According to GGA-PBEsol, the band of the antisymmetric C-H stretch of CH3 bonded to Si (6 modes per cell) at the reacting site before the step O-SiMe3* + SiCl4 → O-SiCl3* + SiMe3Cl (earlier: SiMe3(NMe2) binds at O-H and loses NMe2 as HNMe2) on α-cristobalite SiO2(101) with 4.9 single silanols per nm² (1.6 nm² cell) (remark: such values missed their lab check in r2SCAN+rVV10) has an intensity-weighted mean harmonic frequency of 3036 1/cm. According to PBEsol at r²SCAN's lattice, C-site B neighboring Si-site B in 3C-silicon carbide (3C polytype, charge +1, C3v symmetry, local vibrational mode: the 2nd highest of 2, mostly of atoms other than the defect's B and B, 2-fold degenerate, in a phonon gap) (remark: its lab check passed, but had no case like this; may depend on the cell's size and k-points) has a harmonic frequency of 659 1/cm.